Simulation summary

* amorphous InGaZnO_x (In/Ga/Zn molar ratio 10/1/1), In atom (neighbours O at 2.10, 2.15, 2.20, 2.25 and 2.63 Å; H at 1.98 Å; nearest metal Zn at 3.07 Å; 1.98 Å from the defect) at an O vacancy holding one H (charge 0; as H on metal; the missing O was bonded to 4 In; nearest metals In at 1.9 Å, In at 2.0 Å, In at 2.5 Å, In at 2.9 Å and In at 4.1 Å): HSE06 on r2SCAN geometries (remark: not checked against measurements; a learned potential made the glass; it may ionize in a larger cell; this method's Ga and In couplings were 30 to 70% too small in two measured radicals; the isotropic part lacks core polarization; this form is never the stable one in HSE06) ¹¹⁵In isotropic hyperfine coupling constant 642 MHz, ¹¹⁵In HFCC (smallest-magnitude principal component) 613 MHz, second-strongest principal hyperfine coupling to the indium-115 nucleus 617 MHz, principal value of A(¹¹⁵In) with the largest magnitude 696 MHz